Computed values

Q: What does DFT-r2SCAN give for ordered NiGe0.25Si0.75 (P21, monoclinic)?
A: The average distance from the Ni site to its 10 nearest neighbors is 2.490 Å.